First-principles data

Compound & System & Functional & Remark & Result \\
\hline
interstitial H2 molecule in a-GaZnO with Ga:Zn = 1:5 & mean over sites next to voids & HISS + transition-state theory with r²SCAN prefactors & a learned potential made the glass; not checked against measurements & log10(Γ/s⁻¹) for H2 site-to-site hopping via the lowest barrier, q = 0, T = 100 °C 0.0; log10(Γ/s⁻¹) for H2 site-to-site hopping via the lowest barrier, q = 0, T = 250 °C 3.5; log10(Γ/s⁻¹) for H2 site-to-site hopping via the lowest barrier, q = 0, T = 400 °C 5.4 \\
gas-phase reaction WH(O)F3 + H2 → WH2(O)F2 + HF & - & ωB97M-V//ωB97X-D3(BJ) (ωB97X-V for some structures) & this method missed its lab check on activation energies & Δ‡H at 298 K (singlet PES, referenced to separated reactants) 152.3 kJ/mol \\